At the DFT (PBE) level, In2AlAs3 in I-4m2 (-3.6% biaxial strain in the (110) plane) shows a (110) out-of-plane strain of 3.555 %.
At the DFT (PBEsol) level, Ge3C in P-4m2 (-1.2% biaxial strain in the (110) plane) shows a (110) out-of-plane strain of 0.931 %.
At the DFT (PBE) level, W7Na in P-4m2, no. 115 (-1.5% biaxial strain in the (110) plane) shows a (110) out-of-plane strain of 1.802 %.
According to DFT (PBEsol), NiNd2O4 in I4/mmm, no. 139 (-1% biaxial strain in the (110) plane) has a (110) out-of-plane strain of 0.588 %.
At the DFT (PBE) level, Ba2ZrPbO6 in P4/mmm (-1% biaxial strain in the (110) plane) shows a (110) out-of-plane strain of 0.633 %.
According to DFT (PBEsol), PbFCl-type samarium oxychloride (+1.6% biaxial strain in the (110) plane) has a (110) out-of-plane strain of -1.027 %.
According to DFT-LDA, zirconium germanate in I-4m2, no. 119 (+3% biaxial strain in the (110) plane) has a (110) out-of-plane strain of -3.507 %.
According to DFT (PBEsol), rocksalt holmium arsenide (+1.5% biaxial strain in the (110) plane) (remark: not the ground state; doubtful: the cells may be in different spin or electronic states, so their differences needn't come from the stated change) has a (110) out-of-plane strain of -0.478 %.
According to r2SCAN meta-GGA, Ti2HfSr3O9 in P4/mmm, no. 123 (+0.8% biaxial strain in the (110) plane) has a (110) out-of-plane strain of -0.510 %.
At the DFT (PBE) level, CuAu-ordered InGaSb2 in P-4m2 (-1.5% biaxial strain in the (110) plane) shows a (110) out-of-plane strain of 1.452 %.
At the DFT (PBE) level, LaSbTe in P4/nmm (+1.6% biaxial strain in the (110) plane) shows a (110) out-of-plane strain of -0.574 %.
According to r2SCAN meta-GGA, Hf2LaNaO6 in I-42m, no. 121 (-2% biaxial strain in the (110) plane) has a (110) out-of-plane strain of 1.218 %.
At the DFT (PBEsol) level, Ga4P2AsSb in I-4, no. 82 (-0.8% biaxial strain in the (110) plane) shows a (110) out-of-plane strain of 0.467 %.
According to DFT (PBE), InGa3Al2N6 in P-4m2 (-0.75% biaxial strain in the (110) plane) has a (110) out-of-plane strain of 0.786 %.
At the DFT-LDA level, Li2KBN2 in I4/mmm, no. 139 (+1% biaxial strain in the (110) plane) shows a (110) out-of-plane strain of -0.310 %.
At the DFT (PBEsol) level, Al4CuRu in P4/mmm, no. 123 (+0.75% biaxial strain in the (110) plane) shows a (110) out-of-plane strain of -0.770 %.
At the DFT-LDA level, Al10W3NbTi2 in P4mm, no. 99 (+1.5% biaxial strain in the (110) plane) shows a (110) out-of-plane strain of -0.609 %.
According to DFT (PBEsol), AlGa2P3 in I-4m2, no. 119 (-1% biaxial strain in the (110) plane) has a (110) out-of-plane strain of 0.936 %.
At the DFT (PBEsol) level, HfSnSi2O8 in I-4m2 (-2% biaxial strain in the (110) plane) shows a (110) out-of-plane strain of 2.435 %.
According to DFT (PBE), AlSc2N3 in I4/mmm, no. 139 (+1.2% biaxial strain in the (110) plane) has a (110) out-of-plane strain of -0.733 %.
At the r2SCAN meta-GGA level, sodium lanthanum titanate in P4/mmm, no. 123 (+1% biaxial strain in the (110) plane) shows a (110) out-of-plane strain of -0.729 %.
According to DFT (PBE), tetragonal barium peroxide (-2% biaxial strain in the (110) plane) has a (110) out-of-plane strain of 1.355 %.
At the DFT (PBEsol) level, SnTiPb2O6 in P4mm, no. 99 (+2.4% biaxial strain in the (110) plane) shows a (110) out-of-plane strain of -1.651 %.
According to DFT (PBE), ordered CoGa0.5Al0.5 in P4/mmm, no. 123 (-1% biaxial strain in the (110) plane) has a (110) out-of-plane strain of 0.669 %.